* rutile (titanium dioxide), +4.5% [100]/[001] shear strain: DFT-PBEsol (remark: doubtful) lowest ω_opt(Γ) (< 0 if imaginary) -54.72 cm^-1